DFT results

galena (PbS) (Fm-3m, no. 225), point defect Na(Pb)
functional: r2SCAN+rVV10
d_min(Na–S), q = -1: 2.95 Å
distance of the Na atom from the lattice site, charge -1: 0.00 Å